Computed values

With r²SCAN+rVV10, we obtain for Tl5I3Br2 in C2/m an electron effective mass m* of 0.33 m_0.
With r²SCAN+rVV10, we obtain for Ba2Sr2As2O in I4/mmm an electron effective mass m* of 0.27 m_0.
Calculations on Ti₂Au₈Al in Immm, orthorhombic with r2SCAN meta-GGA yield an average atomic basin volume of titanium from Bader analysis of 9.9 Å³, an average atomic basin volume of gold from Bader analysis of 20.4 Å³ and an average atomic basin volume of aluminum from Bader analysis of 6.5 Å³.
With r2SCAN meta-GGA, we obtain for HfAu₂Zn in P4/mmm, tetragonal a volume-normalized absorption cross section of a small nanosphere in water (400–700 nm) of 23 μm²/μm³ and a volume-normalized absorption cross section of a small nanosphere in water (700–1350 nm) of 3.9 μm²/μm³.
With r2SCAN meta-GGA, we obtain for V4GaC2P in P-6m2 an interband contribution to ε2 at 0.5 eV of 49, an interband contribution to ε2 at 0.75 eV of 29, an interband contribution to ε2 at 1 eV of 37, an interband contribution to ε2 at 1.25 eV of 30, an interband contribution to ε2 at 1.5 eV of 32 and an interband contribution to ε2 at 2 eV of 20.
With HSE06 hybrid DFT, we obtain for Cu₂SiSe₃ in Cc, monoclinic a computed Eg of 1.40 eV.
With r2SCAN meta-GGA, we obtain for Pt2CuZn5 in I4/mmm a volume-normalized absorption cross section of a small nanosphere in water (400–700 nm) of 26 μm²/μm³ and a volume-normalized absorption cross section of a small nanosphere in water (700–1350 nm) of 2.9 μm²/μm³.
With r²SCAN+rVV10, we obtain for Rb₂NbCl₆ in I4/mmm, tetragonal a bulk modulus B of 19 GPa.
With r2SCAN meta-GGA, we obtain for Zn2RhF8 in C2/m a mean atoms-in-molecules (AIM) charge on Zn of 1.56 e, a mean atoms-in-molecules (AIM) charge on Rh of 2.04 e and a mean atoms-in-molecules (AIM) charge on F of -0.64 e.
With r2SCAN meta-GGA, we obtain for the Mössbauer hyperfine parameters of 121Sb in Np₂Sb in P6₃/mmc, hexagonal a chemical isomer shift of antimony with respect to InSb of 0.05 mm/s, a signed quadrupole coupling constant (QCC) of Sb of 8.66 mm/s, a main component Vzz of the EFG tensor at Sb of -19.7 ×10²¹ V/m² and a Sb quadrupolar asymmetry parameter ηQ of 0.00.
Calculations on Cs₂CaInSb₂ in Ibam, orthorhombic with r²SCAN+rVV10 yield a volume per atom of 40.2 Å³/atom.
With r2SCAN meta-GGA, we obtain for LaBe13 in Fm-3c a main component Vzz of the EFG tensor at La of 0.00 ×10²¹ V/m².
With r²SCAN+rVV10, we obtain for Mg₂InBi in P2₁/m, monoclinic an average atomic basin volume of magnesium from Bader analysis of 8.3 Å³, an average atomic basin volume of indium from Bader analysis of 35.8 Å³ and an average atomic basin volume of bismuth from Bader analysis of 48.7 Å³.
Calculations on Zr3Ta2Ge3 in P63/mcm with r2SCAN meta-GGA yield a volume-normalized absorption cross section of a small nanosphere in water (400–700 nm) of 13 μm²/μm³ and a volume-normalized absorption cross section of a small nanosphere in water (700–1350 nm) of 4.3 μm²/μm³.
Calculations on ZnTiSiO5 in Cc with r2SCAN meta-GGA yield a modulus of rigidity (G) of 59.2 GPa, a Young's modulus E of 155 GPa, a Poisson's ratio ν of 0.31, a ρ of 3.92 g cm⁻³, a bulk modulus B of 128 GPa and a Ranganathan–Ostoja-Starzewski anisotropy index of 0.67.
With r2SCAN meta-GGA, we obtain for CaCuSi₃ in I4mm, tetragonal a density of states at the Fermi level of 0.18 per eV per atom.